First-principles data

| Crystal | System | Theory | Remark | Result |
|---|---|---|---|---|
| Ni(iPr-dad)2 adsorbed on Al/Ni-terminated NiAl(110) precovered with 1.8 CH3CH(CH2)CH3 per nm² | 1.64 nm² cell, iPr-dad: 1,4-diisopropyl-1,4-diazabutadiene | RPBE//rev-vdW-DF2 | the same calculation in rev-vdW-DF2 missed its lab check on clean surfaces | adsorbate binding energy (negative = attractive) 1.04 eV; ΔE_ads relative to the clean surface (positive = weaker adsorption) 0.60 eV |
| adsorbed AlH3 on θ-CuAl2(101) with mixed Al/Cu termination | - | optB88-vdW//rev-vdW-DF2 | the same calculation in rev-vdW-DF2 missed its lab check | adsorbate binding energy (negative = attractive) -1.55 eV; formation energy with respect to solid Al and gas-phase H2 -0.34 eV |
| CH4 over fluorinated c-In2O3(111) (bixbyite, 10.1 F per nm²) | coverage 0.56 per nm², intact | ωB97M-V//r2SCAN+rVV10 | not checked against measurements; one of several forms of this termination | electronic adsorption energy ΔE_ads, exothermic negative -0.30 eV |
| SiH3N(C(CH3)(NCH(CH3)2))(CH(CH3)2) adsorbed on Cu(111) | - | RPBE//rev-vdW-DF2 | the same calculation in rev-vdW-DF2 missed its lab check; a lower, chelated state may have been missed | adsorbate binding energy (negative = attractive) 1.30 eV; reaction energy of formation from gaseous CH4, NH3, SiH4 and H2 9.61 eV |
| Cu(dmap)2 adsorbed on Al/Cu-terminated η2-CuAl(001) (axes b < c < a) | dmap: 1-dimethylamino-2-propoxide | optB88-vdW//rev-vdW-DF2 | the same calculation in rev-vdW-DF2 missed its lab check | adsorbate binding energy (negative = attractive) -5.29 eV; E_f [Cu(s)/CH4(g)/H2O(g)/NH3(g)/H2(g) references] 5.00 eV |
| AlI3 on the Al/Ir-terminated (110) surface of IrAl at an initial F coverage of 9.8 atoms nm⁻² | 1.02 nm² cell | rev-vdW-DF2 | this method missed its lab check on clean surfaces; the surface itself rearranges; the layer rearranges into a higher form than its reference, and a lower one may exist; an adsorbate has partly split; it may split as it lands; a ligand has nearly left the adsorbed molecule; the layer has a lower arrangement that the search missed; the search may have missed a lower arrangement of the layer; may include a further rebuilding of the surface | adsorbate binding energy (negative = attractive) -3.44 eV |
| F adatom on Si-terminated PtSi(011) (b < a < c setting) with 5.1 F nm⁻² preadsorbed | 1.58 nm² cell | optB88-vdW//rev-vdW-DF2 | the same calculation in rev-vdW-DF2 missed its lab check on clean surfaces; the surface itself rearranges | adsorbate binding energy (negative = attractive) -4.79 eV; ΔE_ads relative to the clean surface (positive = weaker adsorption) 0.87 eV |
| MoF6/monoclinic HfO2(001) adsorption system, bare surface | coverage 0.95 per nm², intact | HSE06-D3//r2SCAN+rVV10 | not checked against measurements; partly dissociated, with a bond stretched by over 18%; the surface is metastable, as it has a lower form; at best metastable, as a reacted form is lower in r2SCAN+rVV10; a bond of the surface opens | electronic adsorption energy ΔE_ads, exothermic negative -2.93 eV |
| SiH3N(CH3)2 adsorbed on Ni/Si-terminated NiSi(111) precovered with 1.9 (Cp) per nm² | 1.54 nm² cell | RPBE//rev-vdW-DF2 | the same calculation in rev-vdW-DF2 missed its lab check on clean surfaces; an adsorbed state may be short-lived | adsorbate binding energy (negative = attractive) 0.47 eV |
| MoCl5 adsorbed on bare β-Si3N4(0001) | coverage 0.67 per nm², intact | r2SCAN+rVV10 | not checked against measurements; partly dissociated, with a bond stretched by over 18%; the gap nearly closes, so it's sensitive to the cell and method; the surface is metastable, as it has a lower form; at best metastable, as a reacted form is lower in r2SCAN+rVV10 | electronic adsorption energy ΔE_ads, exothermic negative -3.42 eV |
| CH3CH2OH adsorbed on the Mo(110) surface precovered with 1.7 × 10^14 C6H6/cm² | 1.75 nm² cell | optB88-vdW//rev-vdW-DF2 | the same calculation in rev-vdW-DF2 missed its lab check on clean surfaces | adsorbate binding energy (negative = attractive) -0.81 eV |
| AlH(CH3)2 adsorbed on Al-terminated γ-TiAl(110) precovered with 17.5 Al per nm² | 1.37 nm² cell | r2SCAN+rVV10//rev-vdW-DF2 | the same calculation in rev-vdW-DF2 missed its lab check on clean surfaces; an adsorbed state may be short-lived; the slab's lower magnetic state isn't used | adsorbate binding energy (negative = attractive) -1.53 eV; ΔE_ads relative to the clean surface (positive = weaker adsorption) 0.28 eV |